DFT results

compound	space group	case	method	remark	mean electron effective mass [electron masses]	observed
LiC	Immm	-	DFT-LDA	-	0.54	-
MgZn5O6	P3m1	-	GGA-PBE	-	0.18	-
TiGeO4	No. 31	-	RPBE	-	0.58	-
ZrO2	I41/amd	on the lattice of TiO2	DFT-LDA	-	0.45	-
WMo3S8	Imm2	+0.8% biaxial strain in the (010) plane	vdW-DF-cx	doubtful	0.61	-
MgScGaO4	No. 160	-	BLYP	-	0.44	-
Rb3Cl2Br	No. 187	-	PBE+D3(BJ)	-	0.41	-
Pb2SbNbO6	No. 38	+1.2% (001) biaxial strain	r2SCAN meta-GGA	-	0.69	-
NaAg3I4	No. 215	+1.5% biaxial (001) strain at constant perpendicular cell length	GFN1-xTB (tight binding)	-	0.28	-
ordered Li0.8Na0.2F	No. 139	-	PBE+D4	-	0.84	-
cubic Li3Bi	Fm-3m	-	GGA-PBEsol	-	0.35	-
rock-salt CsF	Fm-3m	at 3 GPa	GGA-PBEsol	-	0.56	-
Sc2Y3B3N8	Pm	-	DFT-LDA	-	0.44	-
BaPbZr2O6	No. 123	-	GGA-PBE	doubtful	0.90	-
VCoSi	No. 216	-	revPBE	-	0.36	-
Al2B3N3P2	No. 8	at 10 GPa	LAK	doubtful	0.51	-
8H-ZnS	P63mc	-	RPBE+D3	-	0.18	ZnS (hexagonal (C6v)): electron mass = 0.28 m_e (single crystal)
Zn7S4Se3	No. 160	-0.8% (0001) biaxial strain	r2SCAN meta-GGA	-	0.17	-
ordered Al0.5Ga0.5As	No. 156	at the lattice parameters of AlGaP2	GGA-PBEsol	-	0.24	-
SnHfO3	No. 148	-4.5% biaxial (0001) strain at constant perpendicular cell length	optB88-vdW	-	0.95	-
B2Te5	No. 87	-	AM05	-	0.31	-
Ge2In2O5	No. 164	-	rVV10	-	0.16	-
MgAl2HfO6	No. 155	-	r2SCAN meta-GGA	-	0.55	-
YGe2NbO8	No. 82	-	DFT-LDA	-	2.10	-